First-principles data

We ran r²SCAN+rVV10 on a (100)-oriented surface of Ni2Y3Si2 [Immm, no. 71] (8.0 Å thin film) and found that its surface energy σ is 1.77 J/m².